First-principles data

Al2PbO4 [No. 11] by EV93 => electron band mass 0.91 m_0
CoCu3 [Pm-3m], spins parallel by BEEF-vdW => average DOS within approximately ±0.4 eV of the Fermi level 1.227 states/eV per atom, DOS spin polarization near E_F -72.31 %, maximum spin magnetic moment on a single atom 1.436 μB